Computed values

[HSE06 with independent particles] CaTiO3 in R-3c, wavelength: 193: absorption coefficient α at λ = 193 nm from the HSE06 band structure = 97.36 per μm, ε∞ (HSE06-IPA) = 4.61, constringence from HSE06 hybrid-functional bands = 21.6; vs observed: CaTiO3 (Pnma): electronic permittivity 6 (square of refractive index)
[HSE06 with independent particles] Pb₂FeOsO₆ in R3, wavelength: 193: absorption coefficient α at λ = 193 nm from the HSE06 band structure = 87.08 per μm, ε∞ (HSE06-IPA) = 6.82